According to r²SCAN+rVV10, Zn3Al2Te6 (R3) has an elastic shear modulus of 22 GPa and a modulus of elasticity in tension of 55 GPa. At the r2SCAN level, Pd5Ag2Sb (I4/mmm) shows an elastic shear modulus of 41 GPa and a modulus of elasticity in tension of 111 GPa. At the r²SCAN+U level, Sr4MnTiO8 (Cmmm) shows an elastic shear modulus of 84 GPa and a modulus of elasticity in tension of 210 GPa. At the r²SCAN+rVV10 level, Sc2Ni (Fd-3m) shows an elastic shear modulus of 32 GPa and a modulus of elasticity in tension of 86 GPa. At the r2SCAN level, HfSi2O6 (C2/c) shows an elastic shear modulus of 56 GPa and a modulus of elasticity in tension of 139 GPa. According to PBEsol, TiCuSiAs (P4/nmm) has an elastic shear modulus of 80 GPa and a modulus of elasticity in tension of 201 GPa. At the r2SCAN level, Sc4GeSe3 (Pm-3m) shows an elastic shear modulus of 56 GPa and a modulus of elasticity in tension of 139 GPa. At the r2SCAN level, KHgSbS3 (C2/c) shows an elastic shear modulus of 9 GPa and a modulus of elasticity in tension of 23 GPa.